{"compound": "C15 TiCo2", "space_group": "Fd-3m", "system": "+2% biaxial strain in the (110) plane", "method": "HSE12", "lowest zone-centre optic mode frequency (negative when imaginary) [cm-1]": -123.5}
{"compound": "tetragonal CdHgSe₂", "space_group": "I4̄2d", "method": "PBEsol", "lowest zone-centre optic mode frequency (negative when imaginary) [cm-1]": 24.44}
{"compound": "monoclinic Ba₂SrAl₂AsP₃", "space_group": "Cm", "method": "SevenNet-0 (machine-learned potential)", "lowest zone-centre optic mode frequency (negative when imaginary) [cm-1]": 50.39}
{"compound": "tetragonal Ba₂SeH₂", "space_group": "I4/mmm", "system": "(100)-plane biaxial strain: +0.5%", "method": "PBEsol", "lowest zone-centre optic mode frequency (negative when imaginary) [cm-1]": 72.12}
{"compound": "orthorhombic NbTaV", "space_group": "Imma", "method": "MACE-MPA-0 (machine-learned potential)", "lowest zone-centre optic mode frequency (negative when imaginary) [cm-1]": 88.38}
{"compound": "α-SeO₂", "method": "HSE06+D3(BJ)", "lowest zone-centre optic mode frequency (negative when imaginary) [cm-1]": 45.28}
{"compound": "TaMo7", "space_group": "Im-3m", "method": "PBEsol", "lowest zone-centre optic mode frequency (negative when imaginary) [cm-1]": 148.0, "total EPC strength λ": 0.315, "electronic MFP λ_e (T = 300 K) [nm]": 16.29}
{"compound": "tetragonal Pb₄CdS₃Se₂", "space_group": "I4mm", "system": "(110)-plane biaxial strain: +2.25%", "method": "HISS", "lowest zone-centre optic mode frequency (negative when imaginary) [cm-1]": -79.41}
{"compound": "HfMoGe2", "space_group": "R-3m", "method": "PET-MAD-S 1.6 (machine-learned potential)", "lowest zone-centre optic mode frequency (negative when imaginary) [cm-1]": 115.0}
{"compound": "SrCa3Ge4", "space_group": "Cm", "system": "+2% uniaxial strain along [100], other dimensions held", "method": "PBEsol", "lowest zone-centre optic mode frequency (negative when imaginary) [cm-1]": 81.31}
{"compound": "tetragonal SrCaRu₂Ge₂", "space_group": "P4mm", "method": "PBEsol", "lowest zone-centre optic mode frequency (negative when imaginary) [cm-1]": 107.0}
{"compound": "tetragonal BaAg₂Si₂", "space_group": "I4/mmm", "method": "r²SCAN", "lowest zone-centre optic mode frequency (negative when imaginary) [cm-1]": 66.37}